crystal; symmetry; theory; remark; closest I-Zr contact [Å]
ZrI4 (zirconium(IV) iodide); C2/c; rev-vdW-DF2; has imaginary modes; 2.717